- ordered MgS0.5Se0.5 (P-4m2, No. 115): HSEsol computed direct gap Eg,dir 3.722 eV
- Cs2SnI6 (Fm-3m, No. 225): DFT (PBE) computed direct gap Eg,dir 0.201 eV
- wurtzite AlN (P63mc, No. 186), +2.25% shear strain between [0001] and [1-100]: DFT-LDA computed direct gap Eg,dir 4.192 eV; vs experiment: unstrained AlN (adamantine, P63mc): band gap = 6.2 eV (300 K)
- InBAlAs3 (Imm2, No. 44): hybrid DFT (HSE06) computed direct gap Eg,dir 0.898 eV